Within r2SCAN, Be₂Zn₃S₄Se (No. 119) (sheared by +3.6% between the [100] and [001] axes) is found to have a calculated Eg of 3.28 eV.
CsCdP (No. 194) was studied in LDA (remark: without LO-TO splitting), where its highest phonon wavenumber at q = 0 (without LO–TO splitting) equals 283 cm⁻¹.
Pb₂SiGe₃ (No. 8) (at a pressure of 4 GPa) was studied in PBEsol (remark: without LO-TO splitting), where its highest phonon wavenumber at q = 0 (without LO–TO splitting) equals 394 cm⁻¹.
MgCdSi₂P₄ (No. 82) ((001)-plane biaxial strain: -2.4%) was studied in PBEsol, where its minimum optical phonon frequency ω_min at the Γ point (imaginary modes negative) equals 78.70 cm⁻¹.
Within PBEsol, La₃SnO (No. 221) (+1.6% (001) biaxial strain, out-of-plane dimension fixed) is found to have a calculated Eg of 0.00 eV.
TiCrNiAl (No. 216) (-1.2% strain applied along the [001] axis) was studied in PBEsol (remark: without LO-TO splitting), where its highest phonon wavenumber at q = 0 (without LO–TO splitting) equals 338 cm⁻¹.
MnAlPb (No. 107) was studied in PBEsol, where its incompressibility equals 59 GPa.
Within HSE06, HfTiS₂Se₂ (No. 12) (remark: doubtful: it includes the strain energy of another functional's geometry) is found to have an enthalpy of formation of -1.50 eV/atom.